According to r²SCAN, Ag$_2$ZnSiTe$_4$ (space group #82) has a bulk modulus B$_0$ of 47 GPa.
According to r²SCAN, BaSrZr$_8$Tc$_6$Bi$_2$ (space group #51) has an enthalpy of formation of -0.54 eV per atom.